{"formula": "initially clean rutile GeO₂(110) with 5.6 adsorbed HCl molecules per nm²", "case": "surface area of 1.07 nm² per cell", "xc": "r²SCAN+rVV10", "remark": "from a provisional projection; sensitive to the slab's thickness", "mean ICOHP per H-O bond, added H with 1 O neighbors [eV]": -8.68, "mean H-O bond order (ICOBI) for added H bonded to 1 O": 0.70}
{"formula": "α-quartz SiO2(0001) with 9.7 F per nm², after adsorbing 0.7 HF per nm²", "case": "1.44 nm² cell", "xc": "r²SCAN+rVV10", "remark": "a rebuilt layer, which a real surface needn't reach; from a provisional projection", "mean ICOHP per H-O bond, added H with 1 O neighbors [eV]": -9.36, "mean H-O bond order (ICOBI) for added H bonded to 1 O": 0.77}
{"formula": "HF adsorbed at 1.0 nm⁻² on fluorinated bixbyite Y₂O₃(111) bearing 3.1 bridge-bonded F per nm²", "case": "surface area of 1.94 nm² per cell", "xc": "r²SCAN+rVV10", "remark": "from a provisional projection", "mean ICOHP per H-O bond, added H with 1 O neighbors [eV]": -9.37, "mean H-O bond order (ICOBI) for added H bonded to 1 O": 0.82}